First-principles data

Formula, Symmetry, System, Theory, Remark, Result
oxygen vacancy (V_O) in low-density amorphous InGaZnO4 (ρ = 4.75 g/cm³), -, "Fermi level at the conduction band edge, relative to ½O2", HISS, a learned potential made the glass; not checked against measurements, "sample-to-sample standard deviation of the lowest-energy-site formation energy, charge state +2 0.15 eV; sample-to-sample standard deviation of the lowest-energy-site formation energy, charge state 0 0.11 eV"
Si(111):H (1 H per topmost Si), -, "ordered monolayer of the alkyne C14H26 (Si-H* + R-C≡CH → Si-CH=CHR*, R = dodecyl), coverage 5.21 molecules nm⁻², 2 per surface cell", BEEF-vdW on rev-vdW-DF2 geometries, this kind of calculation missed its lab check; such changes were mostly too negative, coating-induced work function change Δφ from the vacuum level shift under flat-band conditions -1.15 eV
"Be and Si co-doped wurtzite GaN (8.33% and 8.33% of cation sites, respectively)", -, "fully relaxed, single Ga40Be4Si4N48 SQS, single domain", r2SCAN+rVV10, not checked against measurements, stiffness tensor element c11 376 GPa; stiffness tensor element c12 135 GPa; stiffness tensor element c13 97 GPa; stiffness tensor element c33 403 GPa; stiffness tensor element c44 102 GPa
pristine Cu2O(111), -, "ordered monolayer of the thiol C12H23F3S (R-SH → RS* + H*, R = 12,12,12-trifluorododecyl, H* on a surface anion), coverage 2.15 molecules nm⁻², 2 per surface cell", rev-vdW-DF2, not checked against measurements; a non-stoichiometric surface may be more stable; includes a rearrangement of the surface, energy change per molecule on reaction of the gas with the uncoated surface (negative if energy is released) -2.94 eV; grafting energy per unit area from the vapour onto the ungrafted surface (negative = favourable) -6.3 eV/nm²
fluorite-type scandium(II) hydride, #225, -, PBEsol + Boltzmann transport with electron-phonon scattering, the same calculation in r2SCAN missed its lab check, "phonon-limited electrical resistivity at 295 K 10.9 μΩ-cm; electron mean free path at 295 K, ρλ/ρ_ph 11.4 nm"
dissociation of adsorbed CH3C(CH)N into adsorbed CH2C(CH)N and H on Mo(111), -, -, harmonic transition-state theory on RPBE//rev-vdW-DF2, -, "log10(k_f/s⁻¹) at 200 °C 2.5; log10(k_f/s⁻¹) at 300 °C 4.3; log10(k_f/s⁻¹) at 400 °C 5.5; log10 of the reverse rate constant in s⁻¹ at 300 °C, per site at unit coverages 6.1"
"otherwise H-covered Si0.75Ge0.25(001)-2×1, strained to the lattice of Si (−1.0%)", -, "reaction SiHCl3(g) → SiHCl2* + Cl* (dissociative adsorption; SiHCl2 goes to the Ge atom and Cl to the Si atom) at the two atoms of one dimer (bare Si and bare Ge), 2.36 nm² cell", r2SCAN+rVV10, not checked against measurements; one random arrangement of the alloy, "pre-reaction adsorption energy, negative when bound -0.38 eV; product energy referenced to the separated reactants -2.17 eV"
reaction AlCpCl* → AlCl* + (Cp)* on Al/Ni-terminated NiAl(110), -, -, r2SCAN+rVV10//rev-vdW-DF2, this method puts whole depositions too far uphill, "energy change of the surface reaction, each species adsorbed on its own -0.03 eV"